Calculated properties

AgBSe2 (I-42d), (110) surface, 6.0 Å film
functional: TM
remark: doubtful: it includes the strain energy of another functional's geometry
γ$_{surf}$: 0.30 J m-2

SrAgAl6 (P4/mmm)
functional: r2SCAN
density of states N(E) averaged over approximately E$_{F}$ ± 0.4 eV: 0.253 states/eV per atom

Pt$_{3}$Sn (P6$_{3}$/mmc), (0001) facet, d$_{slab}$ = 6.9 Å
functional: HSE06
remark: doubtful: it includes the strain energy of another functional's geometry
γ$_{surf}$: 1.30 J m-2

Hf$_{6}$CuAs$_{2}$ (P$\bar{6}$2m)
functional: r2SCAN+SOC
remark: doubtful: it includes the strain energy of another functional's geometry
E$_{f}$: -0.65 eV atom⁻¹

CaCu$_{2}$S$_{2}$ (P$\bar{3}$m1), (11$\bar{2}$0) facet, d$_{slab}$ = 3.8 Å
functional: HSE06
γ$_{surf}$: 0.54 J m-2

YbFe$_{2}$Ge$_{2}$ (I4/mmm), (1 0 0) facet, d$_{slab}$ = 5.8 Å
functional: HISS
remark: doubtful
workfunction: 3.88 eV

Ni2ZnAl2 (P4/mbm)
functional: r2SCAN
lattice parameter a: 6.661 Å
c lattice constant: 2.869 Å

CaMg4Ag2 (P42/mnm)
functional: AM05
density of states N(E) averaged over approximately E$_{F}$ ± 0.4 eV: 0.404 states/eV per atom